DFT results

crystal, system, method, remark, result
the reaction MoO(CH2CHCH2)* → MoO* + CH2CHCH2* on Mo(110), -, harmonic transition-state theory on rev-vdW-DF2, "this method missed its lab check on barriers; no saddle, as the path falls straight to the products", "base-10 logarithm of the forward reaction rate constant in s⁻¹ at 200 °C -0.1; base-10 logarithm of the forward reaction rate constant in s⁻¹ at 300 °C 2.1; base-10 logarithm of the forward reaction rate constant in s⁻¹ at 400 °C 3.6; 300 °C reverse rate constant per site at unit coverages, log10(k/s⁻¹) 5.4"
CH3NH2* → CH3NH* + H* on Ru/Si-terminated RuSi(110) with the CsCl structure, -, harmonic transition-state theory on optB88-vdW//rev-vdW-DF2, the same calculation in rev-vdW-DF2 missed its lab check on barriers, "base-10 logarithm of the forward reaction rate constant in s⁻¹ at 200 °C 2.1; base-10 logarithm of the forward reaction rate constant in s⁻¹ at 300 °C 4.0; base-10 logarithm of the forward reaction rate constant in s⁻¹ at 400 °C 5.4; 300 °C reverse rate constant per site at unit coverages, log10(k/s⁻¹) 6.6; log₁₀ of the surface reaction probability per collision from the gas phase at 300 °C -3.3"
SiH2Cl2* dissociation into SiH2Cl* and Cl* on the Si-terminated C49-TiSi2(021) surface (a < c < b), -, harmonic transition-state theory on rev-vdW-DF2, this method missed its lab check on barriers; DFT didn't follow the whole path, "base-10 logarithm of the forward reaction rate constant in s⁻¹ at 200 °C 8.7; base-10 logarithm of the forward reaction rate constant in s⁻¹ at 300 °C 9.2; base-10 logarithm of the forward reaction rate constant in s⁻¹ at 400 °C 9.5; 300 °C reverse rate constant per site at unit coverages, log10(k/s⁻¹) -1.2; log₁₀ of the surface reaction probability per collision from the gas phase at 300 °C -4.0"
CO2* → CO* + O* on Ru(0001) with 9.8 × 10¹⁴ O atoms/cm² present beforehand, slab area 1.02 × 10⁻¹⁴ cm² per cell, harmonic transition-state theory on RPBE//rev-vdW-DF2, -, "base-10 logarithm of the forward reaction rate constant in s⁻¹ at 200 °C -3.6; base-10 logarithm of the forward reaction rate constant in s⁻¹ at 300 °C -1.1; base-10 logarithm of the forward reaction rate constant in s⁻¹ at 400 °C 0.7; 300 °C reverse rate constant per site at unit coverages, log10(k/s⁻¹) 1.6; log10 of the reactive sticking coefficient at 300 °C, neglecting site blocking by the layer -16.0"
reaction Co(CH3CH(CH2)CH3)Cl* → CoCl* + CH3CH(CH2)CH3* on Al/Co-terminated CoAl(110), -, harmonic transition-state theory on rev-vdW-DF2, this method missed its lab check on barriers; the program warned about an electronic state, "base-10 logarithm of the forward reaction rate constant in s⁻¹ at 200 °C 11.3; base-10 logarithm of the forward reaction rate constant in s⁻¹ at 300 °C 11.8; base-10 logarithm of the forward reaction rate constant in s⁻¹ at 400 °C 12.1; 300 °C reverse rate constant per site at unit coverages, log10(k/s⁻¹) 7.1"
elementary step cyclo[CCH2CH2CH(O)CHCH2CH2CH]* + O* -> cyclo[CCH(O)CH2CH2CCHCH2CH2]* + OH* on the Rh(211) surface, -, harmonic transition-state theory on rev-vdW-DF2, this method missed its lab check on barriers, "common logarithm of the rate constant of the forward reaction in s⁻¹ per site, at 200 °C and unit coverages -2.1; common logarithm of the rate constant of the forward reaction in s⁻¹ per site, at 300 °C and unit coverages 0.6; common logarithm of the rate constant of the forward reaction in s⁻¹ per site, at 400 °C and unit coverages 2.5; 300 °C reverse rate constant per site at unit coverages, log10(k/s⁻¹) -3.3"
dissociation of adsorbed Hf(NH2)Br into adsorbed Hf(NH2) and Br on the Hf/N-terminated HfN(100) surface, -, harmonic transition-state theory on r2SCAN+rVV10//rev-vdW-DF2, the same calculation in rev-vdW-DF2 missed its lab check on barriers; the program warned about an electronic state, "base-10 logarithm of the forward reaction rate constant in s⁻¹ at 200 °C 1.8; base-10 logarithm of the forward reaction rate constant in s⁻¹ at 300 °C 3.7; base-10 logarithm of the forward reaction rate constant in s⁻¹ at 400 °C 5.0; 300 °C reverse rate constant per site at unit coverages, log10(k/s⁻¹) 10.8"
dissociation of adsorbed SiFI2 into adsorbed SiFI and I on the Co/Si-terminated CoSi(100) surface, -, harmonic transition-state theory on rev-vdW-DF2, this method missed its lab check on barriers, "base-10 logarithm of the forward reaction rate constant in s⁻¹ at 200 °C 10.2; base-10 logarithm of the forward reaction rate constant in s⁻¹ at 300 °C 10.6; base-10 logarithm of the forward reaction rate constant in s⁻¹ at 400 °C 10.9; 300 °C reverse rate constant per site at unit coverages, log10(k/s⁻¹) 10.9"